Calculated properties

## AlFrSe2 (C2/c, #15)
r2SCAN+rVV10 results
zz component of the Se electric-field-gradient tensor in its principal axis system: -14.0 ×10²¹ V/m²
EFG asymmetry (Se): 0.19

## SrGe3Se4 (Pm, #6)
r2SCAN+rVV10 results
stiffness matrix element C44: 26.6 GPa
stiffness matrix element C55: 16.8 GPa
stiffness matrix element C66: 41.6 GPa
stiffness matrix element C15: -4.4 GPa
stiffness matrix element C25: 4.3 GPa
stiffness matrix element C35: 1.3 GPa

## FrPbSn (P4/nmm)
r²SCAN results
average imaginary part of the interband relative permittivity (800–2500 nm): 12

## Ag2PtMg3 (P4/mmm, #123)
r²SCAN results
cell volume per atom: 17.2 Å3/atom

## SrV2O10As2 (P212121, #19)
r2SCAN+U results
electron band mass: 3.00 m₀

## C18H32CuN2O8P2 (P-1, #2)
r2SCAN+rVV10 results
separation of the two highest valence bands in the VBM spin channel: 0.72 eV
ΔE to VB top of opposite spin: 0.16 eV

## Al3Cr4V2C3 (C2/c, #15)
r²SCAN results
stiffness matrix element C11: 342 GPa
stiffness matrix element C12: 64.3 GPa
stiffness matrix element C13: 77.1 GPa
stiffness matrix element C22: 339 GPa
stiffness matrix element C23: 74.3 GPa
stiffness matrix element C33: 299 GPa

## TlCs2SbCl6 (Fm-3m, #225)
r2SCAN+rVV10 results
energy separation between the two highest valence bands: 2.90 eV

## GdTeI (Pmmn)
r2SCAN+rVV10 shifted to the HSE06 gap results
n(0): 2.50
ε_inf: 6.25
refractive index n (λ = 589 nm): 2.82
long-wavelength Δn: 0.231
birefringence value (Δn) at λ = 589 nm: 0.451
direct absorption onset at α = 1 μm⁻¹: 2.46 eV

## Ir3NbHf4 (I4/mmm, #139)
r²SCAN results
reflectivity (450 nm): 56 %
reflectivity (550 nm): 59 %
reflectivity (633 nm): 56 %
reflectivity (650 nm): 56 %

## Mg4In3Sn (Pmma)
r²SCAN results
formation energy: -0.11 eV per atom

## BaGeTe2 (C2/c, #15)
r2SCAN+rVV10 results
electron occupation of the 5p subshell per barium atom: 6.0
centroid of the occupied Ba 5p PDOS (E_VBM = 0): -13.04 eV
electron occupation of the 4s subshell per germanium atom: 1.9
centroid of the occupied Ge 4s PDOS (E_VBM = 0): -6.73 eV
electron occupation of the 4p subshell per germanium atom: 2.1
electron occupation of the 5s subshell per tellurium atom: 1.8